Simulation summary

compound	symmetry	functional	valence-band DOS effective mass m<sub>d</sub>* from HSE06 [m0]
InAlP<sub>2</sub>	P-4m2, no. 115	HSE06 with spin-orbit coupling where it matters, at 300 K	0.59